Computed values

Task: estimate the r²SCAN+rVV10 result for Cr(110) on Sr-ended SrHfO3(101) (orthorhombic perovskite structure).
Answer: film–substrate separation 2.57 Å

Task: estimate the r²SCAN+rVV10 result for tetragonal GeO2(110) deposited on orthorhombic BiInO3(010).
Answer: work of separation 2.07 J/m^2, shortest nearest-neighbor distance across the interface 1.81 Å and interface dipole (ID) 1.75 eV

Q: What does r²SCAN+rVV10 with HSE06 band edges give for WSi2N4 on SbI3?
A: The conduction band step from SbI3 to WSi2N4 is 1.09 eV.

Task: estimate the r²SCAN+rVV10 result for tetragonal CuAlS2(101) deposited on rhombohedral BaSiF6(11-20).
Answer: work of separation 0.332 J/m^2, shortest nearest-neighbor distance across the interface 1.82 Å and interface dipole (ID) 1.44 eV

Task: estimate the r²SCAN+rVV10 with HSE06 band edges result for rhombohedral KNO3(11-20) with a cubic Ag(111) overlayer (remark: this method failed a lab check: a barrier's change between two metals on one substrate).
Answer: φBn 1.21 eV and φBp 3.84 eV

Q: What does r²SCAN+rVV10 give for cubic Sr3BiN(110) deposited on tetragonal InGaAs2(100) [zincblende (110)]?
A: The work of separation is 0.629 J/m^2, the shortest nearest-neighbor distance across the interface is 3.06 Å and the interface dipole (ID) is -2.11 eV.

Q: What does DFT-r2SCAN give for Ir3Rh on amorphous HfO2 (remark: a learned potential made the glass; this method failed a lab check: effective work function on HfO₂)?
A: The effective work function (EWF) is 4.75 eV.

Task: estimate the r²SCAN+rVV10 with HSE06 band edges result for a bilayer with PtSSe on top of In2Se3-tet.
Answer: conduction band step from In2Se3-tet to PtSSe 0.106 eV

Task: estimate the r²SCAN+rVV10 with HSE06 band edges result for a cubic ZnTe(111)A/trigonal Mg4Ta2O9(0001) junction, fit 2.
Answer: valence band step from Mg4Ta2O9 to ZnTe 2.98 eV and conduction band step from Mg4Ta2O9 to ZnTe -0.869 eV

Q: What does r²SCAN+rVV10 give for BL ZrTeSe?
A: The out-of-plane interlayer stiffness is 56.0 GPa/nm, the ks is 17.8 GPa/nm and the vdW gap between facing atomic planes is 3.18 Å.

Q: What does r²SCAN+rVV10 give for cubic AlAs(111)A deposited on orthorhombic Ag2BaSnS4(010)?
A: The work of separation is 1.11 J/m^2, the shortest nearest-neighbor distance across the interface is 2.19 Å and the interface dipole (ID) is -0.262 eV.

Q: What does r²SCAN+rVV10 with HSE06 band edges give for P21/c As2Se3(010) on F-43m BAs(110)?
A: The valence band step from BAs to As2Se3 is -0.166 eV and the conduction band step from BAs to As2Se3 is 0.0443 eV.

Q: What does r²SCAN+rVV10 with HSE06 band edges give for P4/nmm AcOCl(001) on P63/mmc MoTe2(0001)?
A: The valence band step from MoTe2 to AcOCl is -2.65 eV and the conduction band step from MoTe2 to AcOCl is 1.83 eV.

Q: What does r²SCAN+rVV10 give for cubic Fe3Si(110) deposited on tetragonal InGaAs2(112) [zincblende (110)]?
A: The shortest nearest-neighbor distance across the interface is 2.38 Å and the interface dipole (ID) is 0.601 eV.

Task: estimate the r²SCAN+rVV10 result for cubic TiC(100) deposited on orthorhombic IrSi(101).
Answer: work of separation 2.69 J/m^2, shortest nearest-neighbor distance across the interface 1.93 Å and Φ(TiC) − Φ(IrSi) -0.753 eV

Q: What does r²SCAN with HSE06 band edges give for the InGaAs2(110)/TiSi interface (remark: this method failed a lab check: a barrier's change between two contacts on one III–V crystal; this method failed a lab check: a barrier's change between two nitrides or other such compounds on Si or Ge)?
A: The φBn is -0.0641 eV and the φBp is 0.583 eV.

Task: estimate the r²SCAN+rVV10 with HSE06 band edges result for a trigonal SrSb2O6(11-20)/hexagonal MoTe2(0001) junction.
Answer: valence band step from MoTe2 to SrSb2O6 -3.40 eV and conduction band step from MoTe2 to SrSb2O6 0.246 eV

Task: estimate the r²SCAN+rVV10 with HSE06 band edges result for a cubic InAs(100)/hexagonal YInO3(10-10) junction.
Answer: valence band step from YInO3 to InAs 2.59 eV and conduction band step from YInO3 to InAs -0.691 eV

Task: estimate the r²SCAN+rVV10 result for monoclinic Pd7Se2(100) deposited on hexagonal Pd2Si(11-21).
Answer: work of separation 2.67 J/m^2, shortest nearest-neighbor distance across the interface 2.28 Å and Φ(Pd7Se2) − Φ(Pd2Si) 0.0773 eV

Task: estimate the r²SCAN+rVV10 result for Ga4SbAs3 (P-43m, #215).
Answer: cell volume per atom 24 Å³/atom

Task: estimate the r²SCAN+rVV10 with HSE06 band edges result for P4/nmm BaHBr(001) on I-42d CuGaS2(110).
Answer: valence band step from CuGaS2 to BaHBr -0.479 eV and conduction band step from CuGaS2 to BaHBr 1.42 eV

Task: estimate the r²SCAN+rVV10 result for cubic PtAs2(110) deposited on cubic Mg2Sn(110).
Answer: work of separation 1.65 J/m^2, shortest nearest-neighbor distance across the interface 2.53 Å and interface dipole (ID) 0.913 eV

Q: What does DFT-r2SCAN give for VBiPbO5 (P-1, #2)?
A: The bulk modulus B0 is 23 GPa.

Q: What does r²SCAN+rVV10 give for orthorhombic CrB(111) deposited on rhombohedral KPrTe2(0001)?
A: The shortest nearest-neighbor distance across the interface is 3.14 Å and the interface dipole (ID) is 2.69 eV.

Q: What does r²SCAN+rVV10 give for cubic CoAl(110) deposited on cubic PrH2(110), fit 2?
A: The work of separation is 1.90 J/m^2, the shortest nearest-neighbor distance across the interface is 2.71 Å and the Φ(CoAl) − Φ(PrH2) is 3.17 eV.

Task: estimate the a dielectric-dependent hybrid+SOC result for SrZrO3/Sr0.5Ca0.5ZrO3 on NdScO3(001).
Answer: valence band step from Sr0.5Ca0.5ZrO3 to SrZrO3 -0.00321 eV, theoretical band gap Eg of SrZrO3 5.88 eV and theoretical band gap Eg of Sr0.5Ca0.5ZrO3 6.00 eV

Q: What does r²SCAN+rVV10 with HSE06 band edges give for a tetragonal HfSiO4(100)/cubic InAs(110) junction?
A: The valence band step from InAs to HfSiO4 is -3.92 eV and the conduction band step from InAs to HfSiO4 is 3.08 eV.

Task: estimate the DFT-r2SCAN result for the AlSb(001)/Ti interface.
Answer: interfacial energy γ 0.115 J/m^2

Task: estimate the r²SCAN+rVV10 with HSE06 band edges result for P63/mmc Ti(10-11) on C2/m Lu2Si2O7(010), fit 4 (remark: this method failed a lab check: a barrier's change between two metals on one substrate).
Answer: φBn 1.84 eV and φBp 4.89 eV

Task: estimate the r²SCAN+rVV10 result for I4/mcm Mo2B(001) on Pnma YScO3(100).
Answer: shortest nearest-neighbor distance across the interface 2.16 Å and interface dipole (ID) 2.49 eV

Q: What does a dielectric-dependent hybrid+SOC give for a BaTiO3/PbSnO3 heterostructure, coherently strained to (001)-oriented BaTiO3 (remark: this method failed a lab check: barrier for electrons)?
A: The conduction band step from BaTiO3 to PbSnO3 is 0.205 eV.

Task: estimate the DFT-r2SCAN result for La3Al/a-HfO2 (remark: a learned potential made the glass; this method failed a lab check: effective work function on HfO₂).
Answer: effective work function (EWF) 3.33 eV